Calculations on tetragonal Be₁₂Co intermetallic [I4/mmm] ((001) biaxial strain, ε = -1%) with WC yield a N(E) within ~0.4 eV of E_F of 0.165 states/eV per atom, a strain energy of 2.026 meV atom⁻¹ and a mean in-plane stress (negative in compression) of -4.124 GPa.